Simulation summary

tetragonal LaPtSi3 in I4mm, tetragonal, cell parameters taken from LaPtGe3 | HSE06 (remark: without LO-TO splitting) | highest optical phonon frequency at Γ 342 cm-1